According to MVS, the (001) surface of YGe (I41/amd) (10.6 Å film) has a density of states within about 0.2 eV of the Fermi energy of 0.668 states/eV per atom.

At the DFT (r2SCAN) level, InAg₂Se₂S (010) (No. 9) (6.2 Å thick layer) shows a density of states within about 0.2 eV of the Fermi energy of 0.785 states/eV per atom.

According to AM05, Au₅Pt₄ (110) (No. 139) (18.1 Å thick layer) has a density of states within about 0.2 eV of the Fermi energy of 0.818 states/eV per atom.

According to BEEF-vdW, Al₅CuPtSr (No. 44) has a density of states within about 0.2 eV of the Fermi energy of 0.274 states/eV per atom.

At the DFT (r2SCAN) level, Cu₂Pd₃Mg (101̄0) (No. 164) (14.7 Å thick layer) shows a density of states within about 0.2 eV of the Fermi energy of 0.248 states/eV per atom.

According to DFT (r2SCAN), TiPdAl (P63/mmc) has a density of states within about 0.2 eV of the Fermi energy of 0.707 states/eV per atom.

According to DFT-PBEsol, the (0001) surface of Cu2Sn3 (R-3c) (10.5 Å film) has a density of states within about 0.2 eV of the Fermi energy of 0.502 states/eV per atom.

At the hybrid DFT (HSE06) level, Au₃LaGe (010) (No. 8) (13.0 Å thick layer) shows a density of states within about 0.2 eV of the Fermi energy of 0.374 states/eV per atom.

According to DFT (LDA), Pd₂CaSiP (No. 107) has a density of states within about 0.2 eV of the Fermi energy of 0.447 states/eV per atom.

At the DFT-PBEsol level, Co₆ZrSi₆ (101̄1) (No. 191) (11.0 Å thick layer) shows a density of states within about 0.2 eV of the Fermi energy of 0.652 states/eV per atom.

According to hybrid DFT (HSE06), Pd₈SbP₂ (100) (No. 12) (10.6 Å thick layer) (remark: doubtful) has a density of states within about 0.2 eV of the Fermi energy of 0.257 states/eV per atom.

According to optB88-vdW, Zn₃Pd (100) (No. 139) (3.8 Å thick layer) (remark: doubtful) has a density of states within about 0.2 eV of the Fermi energy of 0.414 states/eV per atom.